Calculated properties

Crystal & Space group & Functional & Theoretical band gap Eg [eV] \\
\hline
In8AlGaP6As4 & C2 & DFT-HSE06 & 1.1 \\